{"compound": "monoclinic HfO2", "space_group": "P21/c", "system": "Cu–Zr complex (Cu_i–Zr_Hf), charge +2, spin 1/2, about C1 symmetry, nucleus: Zr with 7 O at 2.04 to 2.26 Å, part of the defect, 3.8 Å from the atom with the most spin", "method": "r²SCAN on HSE06 geometries", "remark": "not checked against measurements", "⁹¹Zr nuclear quadrupole coupling constant (NQCC) [MHz]": -24.1}
{"compound": "amorphous 2:3:1 indium-gallium-zinc oxide", "system": "Ga atom (bonded to 5 O; 3.99 Å from the defect) at an O vacancy with one H 2.5 Å away (charge -1; as H on metal; the missing O was bonded to 2 In, 1 Ga and 1 Zn; the metals nearest to the vacant site are In at 1.6 Å, Ga at 1.7 Å, Zn at 2.3 Å, In at 2.6 Å and In at 3.5 Å)", "method": "HSE06 on r²SCAN geometries", "remark": "such values missed their lab check; a learned potential made the glass; metals trap two of the electrons, and in HSE06 such forms are almost never as stable as charge +1; the sign means little, as η is near 1", "⁷¹Ga QCC (C_Q) [MHz]": -12.7}
{"compound": "bare TiO2-terminated tetragonal SrTiO3(001) after adsorption of 14.9 HF per nm²", "system": "reaction HF(g) → HF(surface, split or whole), 1.21 nm² supercell", "method": "r²SCAN+rVV10", "remark": "not checked against measurements; a rebuilt layer, which a real surface needn't reach", "avg. reaction energy, zero to current coverage [eV]": -1.45, "mean energy change of the reaction on going from 9.9 nm⁻² to this coverage [eV]": -0.97}
{"compound": "Al2Pt", "space_group": "Fm-3m", "system": "fluorite structure, (111)[-1-12] shear, other stress components relaxed", "method": "RPBE", "remark": "not checked against measurements; in r2SCAN an instability sets in before the peak", "engineering shear strain at peak shear stress [%]": 12.1}
{"compound": "H_i defect in amorphous In-Sn-Zn oxide, cation ratio In:Sn:Zn = 1:1:1", "method": "HSE06", "remark": "a learned potential made the glass; the activation energy is too high, to judge by measurements on In-Ga-Zn oxides", "sample-to-sample standard deviation of the long-range migration barrier out of the deepest site, charge state +1 [eV]": 0.20}
{"compound": "the gas-phase protolysis WHBr4 + H2 → WH2Br3 + HBr", "method": "ωB97X-D3(BJ) (ωB97X-V for some structures)", "ΔS‡ (298 K, 1 bar, doublet path, vs. separated reactants) [J/(mol K)]": -115.2, "zero-point energy correction to the activation enthalpy from separated reactants (doublet pathway) [kJ/mol]": 6.7}
{"compound": "polar orthorhombic (Pca21) HfO2 with Eu on 6.25% of the cation sites and compensating vacancies on 1.56% of the O sites", "system": "stress-free, one quasi-random Hf30Eu2O63 cell, lowest unconstrained path found for polarization reversal in 32 formula units", "method": "PBEsol", "remark": "not checked against measurements", "ferroelectric switching energy barrier [meV per formula unit]": 48.7}
{"compound": "amorphous 4:1:1 indium-gallium-zinc oxide", "system": "O atom (bonded to 2 In, 1 Ga and 1 Zn at 1.92 to 2.25 Å), quenched structure 7, no defects", "method": "HSE06 on r²SCAN geometries", "remark": "such values missed their lab check; a learned potential made the glass", "C_Q(¹⁷O) [MHz]": -2.47}
{"compound": "Rh", "space_group": "Fm-3m", "system": "Al-H pair (Al on Rh's site and interstitial H), 108-site supercell, 3.30 Å apart, sharing 3 host neighbours, H beside 6 Rh", "method": "r2SCAN", "relaxation volume difference ΔΩ_rel (pair minus sum of isolated defects) [Å^3]": -0.1, "largest displacement among the host lattice atoms [Å]": 0.04, "net Bader charge of aluminum [e]": 2.06, "closest Al-Rh contact [Å]": 2.68, "off-center displacement of Al [Å]": 0.01, "net Bader charge of hydrogen [e]": -0.08}
{"compound": "CsCl-type NiAl bicrystal with Co-for-Al substitution at its Σ5 (210)[001] symmetric tilt boundary", "system": "2.73 at/nm² of solute", "method": "r²SCAN + Landauer transport", "remark": "this method missed its lab check on pure metals' clean boundaries; what a magnetic solute adds depends strongly on the functional; the functionals differ on the solute's moment; may not be converged", "RA_doped − RA_clean [fΩ m²]": 0.218, "RA product [fΩ m²]": 1.04, "mean electron reflectance [%]": 51.3, "specific Landauer conductance (per unit area) [×10¹⁵ S/m²]": 0.4954}
{"compound": "Ni_Pt–V_Se complex in free-standing monolayer 1T-PtSe2", "method": "HSE06", "remark": "such sites, shapes and spins missed their lab check", "total magnetic moment (spin only) in charge state +1 [Bohr magnetons]": 1, "nearest-neighbor distance of the Ni atom (to Se) in the +1 charge state [Å]": 2.39, "net Bader charge of Ni in the +1 charge state [e]": 0.56, "nearest-neighbor distance of the Ni atom (to Se) in the 0 charge state [Å]": 2.39, "net Bader charge of Ni in the 0 charge state [e]": 0.58, "nearest-neighbor distance of the Ni atom (to Se) in the -1 charge state [Å]": 2.38}
{"compound": "zircon-type HfSiO4", "system": "Si-site Ag (Ag_Si)", "method": "HSE06", "FWHM at 300 K of the luminescence from electron capture by a centre of charge -1 [eV]": 0.67}
{"compound": "anatase TiO2 (I41/amd) doped with F on 3.12% of the O sites (1.8×10²¹ cm⁻³)", "system": "periodic neutral impurities, r2SCAN lattice of the undoped host", "method": "r2SCAN", "remark": "the same calculation in HSE06 missed its lab check", "spin–orbit coupling (SOC) correction to the optical mass for rigid-band filling of the pure host to the same electron density [%]": 0.0}
{"compound": "Mo2C", "space_group": "Pbcn", "system": "C-site Zn (Zn_C), rich limits from the elemental reference phases or the onset of spontaneous vacancy formation, neglecting secondary compound phases", "method": "r2SCAN", "remark": "not checked against measurements", "defect formation energy of dissolved Zn, Mo-rich chemical potentials, bulk Zn reference [eV]": 4.29, "defect formation energy of dissolved Zn, C-rich chemical potentials, bulk Zn reference [eV]": 4.80}
{"compound": "β-Ga2O3", "space_group": "C2/m", "system": "In on Ga's site next to Ti on Ga's site, charge +1, on the Ga site with 6 O at 1.94 to 2.07 Å", "method": "r2SCAN", "O Bader charge (one atom, 1.3 Å from the defect center) [e]": -1.23, "O Bader charge (one atom, 1.5 Å from the defect center) [e]": -1.30, "O Bader charge (one atom, 2.4 Å from the defect center) [e]": -1.26, "O Bader charge (one atom, 2.5 Å from the defect center) [e]": -1.30, "mean Bader charge per atom for 2 O atoms lying 2.6 Å from the defect center [e]": -1.29, "Ga Bader charge (one atom, 3.0 Å from the defect center) [e]": 1.92}
{"compound": "gas-phase formation of Rh(SiHCl2)(PF3)2 and HCl from RhCl(PF3)2 and SiH2Cl2 by silylation", "method": "transition-state theory with Eckart tunneling on PBE0-D3(BJ)//ωB97X-D3(BJ)", "remark": "not checked against measurements; overstated, as the saddle lies below the reactants", "log10 rate constant (cm3 molecule-1 s-1, 100 °C, high-P limit)": -12.7}
{"compound": "4H-SiC", "space_group": "P63mc", "system": "Si-site Os (Os_Si), 4H polytype, charge -1, spin 1/2, on the hexagonal site of Si, about Cs symmetry, nucleus: Si with 4 C at 1.87 to 1.90 Å, 3.09 Å from the atom with the most spin", "method": "PBEsol on HSE06 geometries", "remark": "the isotropic part lacks core polarization", "²⁹Si a_iso [MHz]": -20.5, "²⁹Si dipolar hyperfine coupling T (A∥ = a_iso + 2T) [MHz]": -1.24}
{"compound": "breaking of the Si-O bond in a cluster model of SiO2, Si(OH)3-OSiH3, on reaction with H3PO4 in the aqueous phase", "system": "no further explicit waters, etchant at 1 mol/L, associative path", "method": "r²SCAN-D4/SMD//B3LYP-D4", "remark": "this method missed its lab check; in ωB97M-V/SMD it lies below a neighboring minimum, so is no barrier from that side", "Gibbs free energy of TS2 (Si–O bond cleavage) relative to the separated reactants at 25 °C [kJ/mol]": 58.3}
{"compound": "clean (2 × 1) Ge(001) surface", "system": "gain peak (mostly the scissor of BH2 bonded to two Ge) in the infrared difference spectrum (after less before, reacting groups only, field normal to the surface, 20 cm-1 line width) of the step BH3(g) → BH2* + H* (at the two atoms of one dimer (bare Ge and bare Ge)), 2.6 nm² surface cell", "method": "r²SCAN+rVV10", "remark": "not checked against measurements; other bonds also changed, which the equation doesn't show; the product may have lower forms", "increase in IIR per cell, reported as one line of the same peak amplitude [km/mol]": 8.8}
{"compound": "amorphous In-Zn mixed oxide with a molar In-to-Zn ratio of 1:1", "system": "O atom (bonded to 1 In and 3 Zn; 3.93 Å from the defect) at interstitial H (charge -1; as H on metal; nearest metals Zn at 1.7 Å, Zn at 1.8 Å, Zn at 2.8 Å, Zn at 3.1 Å and In at 3.5 Å)", "method": "HSE06 on r²SCAN geometries", "remark": "such values missed their lab check; a learned potential made the glass; usually not the lowest form at this charge", "C_Q(¹⁷O) [MHz]": -2.20}
{"compound": "RuSi", "space_group": "Pm-3m", "system": "Si-site Co (Co_Si)", "method": "RPBE on r²SCAN geometries", "remark": "not checked against measurements; a structure wasn't relaxed in its final electronic state; may not be converged with the cell's size", "heat of solution of cobalt (references: bulk Co and bulk Si) [eV]": 1.16}
{"compound": "Ta-terminated TaN(111) / Hf0.5Zr0.5O2 (001) (monoclinic, space group P21/c) / Ta-terminated TaN(111) capacitor with shorted electrodes", "system": "8 cation planes thick, ordered alloy, clamped to the polar phase's lattice, twofold axis a along the polar phase's long axis, rock-salt TaN strained to fit the film, abrupt single-domain model", "method": "spin-polarized r²SCAN+rVV10 on geometries relaxed without spin", "remark": "not checked against measurements; an electrode reconstructed in the reference capacitor", "excess energy over the otherwise identical capacitor with a polar film [meV per formula unit]": -21}
{"compound": "c-BN", "system": "O–C complex (O_N–C_B), charge +1, spin 1/2, about C3v symmetry, nucleus: N with 4 B at 1.54 to 1.56 Å, 3.72 Å from the atom with the most spin, mean of 3 alike", "method": "HSE06", "¹⁴N isotropic hyperfine coupling constant [MHz]": 4.15, "¹⁴N anisotropic hyperfine constant b (A∥ = a + 2b) [MHz]": 0.47, "¹⁴N NQCC [MHz]": 0.10, "Voronoi spin population of the atom [electrons]": 0.007, "atomic s spin population ρs (PAW sphere) [electrons]": 0.001, "p contribution to the site's PAW-sphere spin magnetisation [electrons]": 0.005}
{"compound": "CuAu-I ordered In0.5Ga0.5As", "system": "Ga-site Pt (Pt_Ga), -1 charge state, (001) monolayer superlattice of In and Ga planes approximating the largely random alloy", "method": "r2SCAN", "remark": "such values missed their lab check, which had only other elements; one k-point can split like atoms by about 0.3 eV", "initial-state EB(defective) − EB(pristine) for In 3d, averaged over 2 atoms 4.0 Å from the defect center [eV]": -0.19, "initial-state EB(defective) − EB(pristine) for In 3d, averaged over 6 atoms 4.1 Å from the defect center [eV]": -0.22, "initial-state EB(defective) − EB(pristine) for Ga 2p, averaged over 4 atoms 4.3 Å from the defect center [eV]": -0.46}